formula & symmetry & theory & mean distance d$_{avg}$ of the 6 nearest atoms from the S site [Å] \\
\hline
Cd1 Mg1 Pb2 S6 Sn2 & C2, monoclinic & r2SCAN & 2.876 \\
Li8 O16 S1 Se3 & P2, monoclinic & HSE06 & 1.833 \\